Calculated properties

With N12-SX, we obtain for body-centered cubic V (initial structure: BCC) a calculated VBM–CBM gap of 0.0 eV. In experiments on it, the band gap is 0 eV (a metal, no gap).